Simulation summary

Ta2N in #194, on the lattice of Re2N; DFT-PBE; mean nearest-neighbour (NN) spacing: 2.129 angstrom; mean distance between the tantalum site and the 3 closest atoms: 2.129 angstrom